| compound | space group | method | result |
|---|---|---|---|
| triclinic Pr₈B₇Cl₇ | P1̄ | DFT-r2SCAN | nearest neighbours (B–B) 1.63 Å; nearest neighbours (Pr–B) 2.50 Å; nearest neighbours (Pr–Cl) 2.89 Å |
| monoclinic Rb₂NaPuBr₆ | P2₁/c | r2SCAN+U | volume 36 Å³/atom |